DFT results

Formula & Space group & Case & experiment & Method & Remark & Result \\
\hline
In8P7As & Amm2 & - & - & DFT-HSE06 & - & theoretical widest gap near the Fermi level 1.230 eV; theoretical gap between filled and empty levels 1.230 eV \\
Ga3AlSeTe5 & Cm & bismuth dopant on a tellurium site (site 2 of 5), 1 out of 15 & - & DFT-HSE06 & doubtful: a missing or small moment may come from starting with too little spin, or none & theoretical widest gap near the Fermi level 1.366 eV; net spin moment of the cell 0.000 μB; largest spin moment on one atom 0.000 μB \\
Mg2HfZrN4 & P2/m & Y substituting for Zr, 1 in 4 & - & DFT-HSE06 & - & theoretical widest gap near the Fermi level 2.180 eV; theoretical gap between filled and empty levels 0.000 eV \\
Chevrel-phase Mo3Se4 & - & tellurium dopant on a selenium site (3-fold site), with 12.5% tellurium & undoped Mo3Se4 (Chevrel phase, R-3): band gap = 0 eV (a metal, no gap) & HISS & - & theoretical widest gap near the Fermi level 1.514 eV; theoretical gap between filled and empty levels 0.105 eV \\
Mg3MnO4 & Cmmm & - & - & DFT-HSE06 & - & theoretical widest gap near the Fermi level 3.870 eV; theoretical gap between filled and empty levels 3.870 eV; largest spin moment on one atom 4.393 μB \\
AgPS4 & P-1 & germanium dopant on a phosphorus site, 1 out of 6 & - & DFT-r2SCAN & doubtful: the moment doesn't fit the electron count, so bands are partly filled on this k-mesh & theoretical widest gap near the Fermi level 0.452 eV; theoretical gap between filled and empty levels 0.000 eV \\
Ba3Ca3As2P4 & P-62m & antimony dopant on an arsenic site, 1 out of 6 & - & DFT-HSE06 & - & theoretical widest gap near the Fermi level 0.787 eV; theoretical gap between filled and empty levels 0.787 eV \\
Zr2TiGeO8 & P1 & neutral oxygen vacancy (site 4 of 4), 36-atom supercell & - & HISS & - & theoretical widest gap near the Fermi level 3.663 eV; theoretical gap between filled and empty levels 1.894 eV \\